Simulation summary

Li₂MnSnS₄ (I-42m, No. 121) / DFT (PBEsol) (remark: doubtful) / directionally averaged hole effective mass (harmonic mean): 0.641 mₑ
Li₂PbNAs (P4/mmm, No. 123), (001) plane strained biaxially by +0.5% / MACE-MPA-0 (machine-learned potential) / strain energy: 0.387 meV/atom / half-trace of the in-plane stress tensor (compression negative): 0.749 GPa
MoAg (Cmmm), -0.8% biaxial strain in the (001) plane / DFT (PBEsol) / lattice parameter a: 3.375 Å / unit-cell edge length b: 3.983 Å / length of lattice vector c: 4.644 Å / density: 10.84 g/cm3 / mean nearest-neighbor separation: 2.610 Å / minimum first-shell distance around Mo: 2.610 Å
rock-salt InSb (Fm-3m, No. 225), -0.5% axial strain in the [111] direction / r2SCAN meta-GGA (remark: doubtful: the k-mesh, or the interpolation on it, may be too coarse) / N(E) within ~0.2 eV of E_F: 0.606 states/eV per atom / mean Fermi velocity ⟨v_F⟩: 9.816 10⁵ m/s